First-principles data

r²SCAN+D3(BJ) predicts that Rb2ZrClI3Br2 (Cm) (+3% uniaxial strain along [001]) has a mean electronic relative permittivity of 3.411 and a long-wavelength refractive index (mean over directions) of 1.847.
DFT (PBEsol) gives Li2SOH2 (Pmn21, #31) a mean electronic relative permittivity of 3.201 and a long-wavelength refractive index (mean over directions) of 1.789.